DFT results

Compound, Space group, Case, Functional, Remark, ΔE_sub [eV]
SrCo2Ga3, Cmcm, "Ni_{Co} center, 1 in 8", DFT (PBEsol), -, -0.39
PtTe, R-3m, "Na_{Pt} center, 1 in 14", PET-MAD-S 1.6 (machine-learned potential), doubtful: it includes the strain energy of another functional's geometry, 1.31
Mg5Sc6Al, Cmmm, "Sn_{Mg} center (next to 6 Mg and 8 Sc), 1 in 15", r²SCAN+D3(BJ), -, -1.85
Ti5Ge3, P63/mcm, "Na_{Ti} center (8-fold site), 1 in 20", SevenNet-0 (machine-learned potential), -, 2.41